We ran r2SCAN+rVV10 on C3H3CuN2 (P21/c) and found that its mean electron effective mass is 1.30 electron masses. When AlC3NH8Cl2 (P-1) is calculated with r2SCAN+rVV10, the mean electron effective mass is 1.10 electron masses. We ran r2SCAN+rVV10 on CsIn5Br6 (C2/m) and found that its mean electron effective mass is 0.43 electron masses. We ran r2SCAN+rVV10 on Y4RuCl4 (C2/c) and found that its mean electron effective mass is 3.00 electron masses. We ran r²SCAN on Sr5Al3F19 (I4/m) and found that its mean electron effective mass is 0.57 electron masses. When Ca2CrHfO6 (P21/c) is calculated with r2SCAN+U, the mean electron effective mass is 10.00 electron masses. When KH2Cl3 (C2/c) is calculated with r²SCAN, the mean electron effective mass is 0.45 electron masses. When Cs3RbCd2H8 (P-3m1) is calculated with r²SCAN, the mean electron effective mass is 0.53 electron masses.